1. MoWNbSe6 (Cm), pressurized to 3 GPa: r2SCAN+D3(BJ) density of states within about 0.2 eV of the Fermi level 0.378 states/eV per atom